Simulation summary

Task: estimate the HSE06 result for a vacancy–Li defect pair (VZn–LiZn) in O1 Zn1 (charge -2, spin 1/2, about C1 symmetry, nucleus: Zn with 4 O at 1.94 to 1.99 Å, 3.48 Å from the atom with the most spin) (remark: the isotropic part lacks core polarization).
Answer: a_iso(⁶⁷Zn) -0.99 MHz and Zn-67 anisotropic HFCC A_dip (A∥ = A_iso + 2A_dip) 0.09 MHz